First-principles data

crystal, space group, system, theory, remark, result, experiment
CoSi₂, Fm3̄m, "Cr diffusion via vacancies, Co sublattice, paired with V_Co, rich limits at the elemental references or the onset of spontaneous vacancy formation, other compounds not considered", PBEsol on r2SCAN geometries, the same calculation in r2SCAN missed its lab check; an upper bound; diffusion in real samples may be far faster, activation energy of diffusion with equilibrium vacancies (Co-rich) 3.50 eV; activation energy of diffusion with equilibrium vacancies (Si-rich) 1.76 eV, -
the reaction MoO2I2* → MoO2I* + I* on Mo(111), -, -, harmonic transition-state theory on rev-vdW-DF2, this method missed its lab check on barriers; a bond is so stretched that an adsorbate may be little more than its pieces; it probably has a faster way to split, log10 of the forward rate constant in s⁻¹ (200 °C) 7.0; log10 of the forward rate constant in s⁻¹ (300 °C) 7.9; log10 of the forward rate constant in s⁻¹ (400 °C) 8.6, -
sapphire (Al₂O₃), -, "(Hf_{Al} + V_{Al}) complex, charge +1, spin 3/2, about C1 symmetry, nucleus: Hf with 6 O at 1.92 to 2.25 Å, part of the defect, 4.34 Å from the atom with the most spin", DD-PBE0 on HSE06 geometries, the ground state is unsure, net spin on the atom (in its Voronoi cell) -0.001 electrons, -
"Ru(0001) with 0.25 ML of O in hcp hollows, (2×2)", -, "band of the C-H stretch of CH3 bonded to N (the higher in wavenumber of 2 such; one mode per cell) at the reacting site after the step SiMe3(NMe2) → SiMe3* + NMe2*, 1.0 nm² supercell", PBEsol, the product may have lower forms, mean length of the stretching bonds 1.111 Å, -
gaseous AlMe2(hfac), -, name: (hexafluoroacetylacetonato)dimethylaluminium, binary-encounter-Bethe (BEB) theory on G0W0 levels//ωB97X-D3(BJ), this method missed its lab check, peak total electron-impact ionization cross section 26.4 Å², -
β-Ga₂O₃, -, "(S_{O} + S_{O}) complex, charge +1, spin 1/2, on the O site with 3 Ga at a mean 1.91 Å and the O site with 3 Ga at a mean 1.91 Å, about Ci symmetry, nucleus: S with 3 Ga at 2.22 to 2.36 Å and 1 S at 2.44 Å, part of the defect and with the most spin, mean of 2 alike", DD-PBE0 on HSE06 geometries, this charge is never the stable one; the isotropic part lacks core polarization, isotropic ³³S hyperfine coupling a 117 MHz; axial ³³S hyperfine coupling b (A∥ = a + 2b) 37.9 MHz, -
Pt, Fm-3m, "(465) surface, unreconstructed, vicinal to (111)", PBEsol, not checked against measurements, work function 5.72 eV, "Pt (fcc, Fm-3m): work function 5.5 eV (polycrystal)"
In-Zn-O in the amorphous phase (In:Zn at. ratio 1:2), -, "O atom (bonded to 2 In and 2 Zn; to 2 In and 1 Zn without the defect; 3.38 Å from the defect) at interstitial H (charge -1; as a hydroxyl; nearest metals Zn at 2.5 Å, Zn at 2.6 Å, Zn at 2.7 Å, Zn at 2.8 Å and Zn at 2.9 Å)", LAK on r2SCAN geometries, "such values missed their lab check; a learned potential made the glass; it may ionize in a larger cell; metals trap two of the electrons, and in HSE06 such forms are almost never as stable as charge +1; includes a lasting rearrangement of the glass", quadrupole coupling C_Q of ¹⁷O 1.91 MHz, -